We ran DD-RSH-CAM on Ag incorporated on the Al sublattice in Ga3AlP4 in No. 215 (atomically ordered alloy) and found that its Ag–P nearest-neighbour bond length for charge -2 is 2.44 Å and its magnitude of the Ag displacement from its lattice site for defect charge -2 is 0.01 Å.